When InGa<sub>2</sub>P<sub>3</sub> [Pmm2] (fixed InGa<sub>2</sub>As<sub>3</sub> cell) is calculated with HISS, the theoretical smallest direct gap is 1.610 eV. When Bi<sub>2</sub>Ir [Fm-3m] is calculated with PET-OMAD-S (machine-learned potential), the shear modulus (Hill average) is 32.00 GPa, the Young's modulus (Hill average) is 87.14 GPa, the elastic constant C11 is 164.3 GPa, the elastic constant C12 is 75.31 GPa, the elastic constant C44 is 25.59 GPa and the Poisson's ratio (Hill average) is 0.362. When LaLu<sub>3</sub>N<sub>2</sub>Se<sub>2</sub>F<sub>2</sub> [Cm] is calculated with DD-r2SCANH+SOC, the theoretical band gap is 2.99 eV. When Na<sub>2</sub>YAgIBr<sub>5</sub> [P1] is calculated with MACE-MPA-0 (machine-learned potential), the bulk modulus is 11 GPa.